First-principles data

Task: estimate the PET-OMat-S+D3(BJ) (machine-learned potential) result for ordered Hf0.5Ti0.5O2 (No. 51).
Answer: volume per atom 12.7 A^3/atom